DFT results

a photovoltaic cell's simulation (drift-diffusion, with HSE06's gap and AMSET on r²SCAN's bands) run on KMg2SbTe [Pnma, No. 62], light: 638, lifetime: 1, gap: HSE06, bands: semilocal finished: η_PV (638 nm laser illumination) = 3.5 %, V_oc under 638 nm laser irradiation = 1.22 V, short-circuit responsivity under a 638 nm laser = 49 mA/W, PV cell fill factor under monochromatic laser light at 638 nm = 59 %
a photovoltaic cell's simulation (drift-diffusion, with HSE06's gap and AMSET on r²SCAN's bands) run on Cu3Ga5P2Se6 [I-43m, No. 217], light: 638, lifetime: 1, gap: HSE06, bands: semilocal finished: η_PV (638 nm laser illumination) = 40.3 %, V_oc under 638 nm laser irradiation = 1.00 V, short-circuit responsivity under a 638 nm laser = 489 mA/W, PV cell fill factor under monochromatic laser light at 638 nm = 83 %